Computed values

| Formula | Space group | Case | Theory | Remark | Result |
|---|---|---|---|---|---|
| COTaW | P3m1 | (112̄0) surface, 9.1 Å thick layer | DFT (PBE) | - | average nearest-neighbor distance ⟨d_NN⟩ 1.984 Å; slab thickness between the outermost nuclei 9.099 Å; closest atom–atom distance 1.879 Å |
| Ge₇Si₅ | Cm | - | SCAN | doubtful: it includes the strain energy of another functional's geometry | ΔH_f 0.03 eV atom⁻¹ |
| HfNi₂Sb | P6₃/mmc | (101̄0) surface, 3.7 Å thick layer | DFT (PBE) | - | average nearest-neighbor distance ⟨d_NN⟩ 2.458 Å; slab thickness between the outermost nuclei 2.745 Å; closest atom–atom distance 2.398 Å |
| δ-hafnium(III) nitride | - | substitutional oxygen impurity at the nitrogen site, 1 of 16 replaced | DFT (PBEsol) | - | substitutional energy -0.91 eV |